amorphous Mo60W40
functional: r²SCAN
remark: a learned potential made the glass; some cells are partly ordered
mass per unit volume: 13.4 g/cm³

Ge0.32Se0.63S0.05 glass
functional: r2SCAN+rVV10
remark: a learned potential made the glass
density (d): 4.038 g/cm³
E-modulus: 15.100 GPa
average number of nearest neighbors per atom: 2.637
avg. bond length: 2.369 Å
ΔE_form: -0.202 eV per atom